Simulation summary

According to rev-vdW-DF2, the reaction cyclo[CCCH2CH2CCH(O)CH2CH2]* → cyclo[CCCH2CH2CH(O)CCHCH2]* + H* on Ir(211) has a C-H distance in the transition state (breaking bond) of 1.55 Å, a magnitude of the transition state's imaginary frequency (rigid slab) of 737 cm-1, a net Bader charge on the adsorbate in the transition state of -0.83 e and a zero-point correction to the forward barrier of -0.11 eV. According to rev-vdW-DF2, cyclo[CH2CH2CH2CHCH]* + * → cyclo[CH2CH2CHCHCH]* + H* over Ru(10-15) has a C-H distance in the transition state (breaking bond) of 1.44 Å, a magnitude of the transition state's imaginary frequency (rigid slab) of 785 cm-1, a net Bader charge on the adsorbate in the transition state of -0.24 e and a zero-point correction to the forward barrier of -0.12 eV. According to rev-vdW-DF2, CH3CHCH3* → CH3CCH3* + H* on the Al-terminated Al3Ti(110) surface has a C-H distance in the transition state (breaking bond) of 1.89 Å, a magnitude of the transition state's imaginary frequency (rigid slab) of 581 cm-1, a net Bader charge on the adsorbate in the transition state of -1.61 e and a zero-point correction to the forward barrier of -0.20 eV. According to rev-vdW-DF2, the reaction Mo((CH3)3CN)* → Mo(CH3C(CH2)(CH3)N)* + H* on Mo(321) has a C-H distance in the transition state (breaking bond) of 1.58 Å, a magnitude of the transition state's imaginary frequency (rigid slab) of 1063 cm-1, a net Bader charge on the adsorbate in the transition state of -0.94 e and a zero-point correction to the forward barrier of -0.17 eV. At the rev-vdW-DF2 level, CH3N(CH3)CH2CHN(CH)CH3(ads) → CH3N(CH3)CH2CHN(C)CH3(ads) + H(ads) on CoAl(110) with mixed Al/Co termination shows a C-H distance in the transition state (breaking bond) of 1.40 Å, a magnitude of the transition state's imaginary frequency (rigid slab) of 294 cm-1, a net Bader charge on the adsorbate in the transition state of -0.88 e and a zero-point correction to the forward barrier of -0.16 eV. At the rev-vdW-DF2 level, CH3NCH2O* dissociation to CH3NCHO* + H* at the (111) surface of copper shows a C-H distance in the transition state (breaking bond) of 1.42 Å, a magnitude of the transition state's imaginary frequency (rigid slab) of 836 cm-1, a net Bader charge on the adsorbate in the transition state of -0.85 e and a zero-point correction to the forward barrier of -0.17 eV. According to rev-vdW-DF2, CH3NCCH2* → CH2CNCH2* + H* on the Al-terminated RuAl(100) surface (remark: the barrier may be too low, as DFT didn't follow the whole path) has a C-H distance in the transition state (breaking bond) of 1.82 Å, a magnitude of the transition state's imaginary frequency (rigid slab) of 308 cm-1, a net Bader charge on the adsorbate in the transition state of -1.71 e and a zero-point correction to the forward barrier of -0.14 eV. According to rev-vdW-DF2, the reaction Rh(cod)(Cp)* + O* → Rh(cyclo[CH2CH2CHCHCH2CHCHCH])(Cp)* + OH* on Rh(211) (cod: 1,5-cyclooctadiene) has a C-H distance in the transition state (breaking bond) of 1.40 Å, a H-O distance in the transition state (forming bond) of 1.31 Å, a magnitude of the transition state's imaginary frequency (rigid slab) of 1423 cm-1, a net Bader charge on the adsorbate in the transition state of -0.76 e and a zero-point correction to the forward barrier of -0.15 eV. According to rev-vdW-DF2, CHCHCHC* → CCHCHC* + H* on the Si/Ti-terminated C54-TiSi2(131) surface (lattice parameters a < b < c) has a C-H distance in the transition state (breaking bond) of 1.61 Å, a magnitude of the transition state's imaginary frequency (rigid slab) of 1037 cm-1, a net Bader charge on the adsorbate in the transition state of -2.95 e and a zero-point correction to the forward barrier of -0.15 eV. At the rev-vdW-DF2 level, the reaction MeCpH* → (MeCp)* + H* on Al/Sc-terminated Al3Sc(111) (MeCpH: 1-methylcyclopentadiene) shows a C-H distance in the transition state (breaking bond) of 1.47 Å, a magnitude of the transition state's imaginary frequency (rigid slab) of 892 cm-1, a net Bader charge on the adsorbate in the transition state of -1.47 e and a zero-point correction to the forward barrier of -0.15 eV. According to rev-vdW-DF2, the surface reaction pentane-2,4-dionate(a) → CH3C(O)CHC(CH2)O(a) + H(a) over Al/Ir-terminated IrAl(110) (acac: acetylacetonate) has a C-H distance in the transition state (breaking bond) of 1.44 Å, a magnitude of the transition state's imaginary frequency (rigid slab) of 643 cm-1, a net Bader charge on the adsorbate in the transition state of -1.18 e and a zero-point correction to the forward barrier of -0.12 eV. At the rev-vdW-DF2 level, CH3CHCH2(ads) → CH3CHCH(ads) + H(ads) on CoSi2(110) with mixed Co/Si termination (remark: the barrier may be too low, as DFT didn't follow the whole path) shows a C-H distance in the transition state (breaking bond) of 1.92 Å, a magnitude of the transition state's imaginary frequency (rigid slab) of 112 cm-1, a net Bader charge on the adsorbate in the transition state of -1.64 e and a zero-point correction to the forward barrier of -0.16 eV.